Simulation summary

r2SCAN+rVV10 run on trigonal NiAuBi₂ (P3̄m1) finished: average DOS within approximately ±0.2 eV of the Fermi level = 0.456 states/eV per atom